AgSbS3 (R-3, no. 148) by DFT-HSE06 -> calculated monolayer bandgap Eg 1.51 eV